Computed values

Within HSE06 hybrid DFT, Br4CuMn (I-4) (wavelength: 270) is found to have an index of refraction at λ = 270 nm (HSE06) of 1.89 and a HSE06 birefringence at 270 nm of 0.049.